First-principles data

zircon VLuO4, N-for-O substitution (N(O)) | HSE06 | donor level (1+/0) above E_v 1.43 eV | donor level (1+/0) below E_c 3.05 eV | acceptor level (0/1-) above E_v 2.27 eV | acceptor level (0/1-) below E_c 2.21 eV
CoBiSe [No. 198], I-for-Se substitution (ISe) | r²SCAN with HSE06 band edges | donor level (1+/0) above E_v 0.79 eV | donor level (1+/0) below E_c 0.03 eV
Sn2O(SO4) [P-421c], F on O's site, site 8e at 0.15 0.32 0.44 | r²SCAN with HSE06 band edges | transition level (1+/1-) above E_v 1.68 eV | transition level (1+/1-) below E_c 2.91 eV
BeLiP [No. 129], vacant P site (VP) | r²SCAN with HSE06 band edges | donor level (1+/0) above E_v 1.73 eV | donor level (1+/0) below E_c 0.04 eV